Simulation summary

We ran vdW-DF2 on CuHfIn (Immm) and found that its average DOS within approximately ±0.2 eV of the Fermi level is 0.749 states/eV per atom.